Calculated properties

orthorhombic C6 Hf1 Nb2 Ta6 [Immm] by DFT (r2SCAN) => density of states within about 0.4 eV of the Fermi energy 0.412 states/eV per atom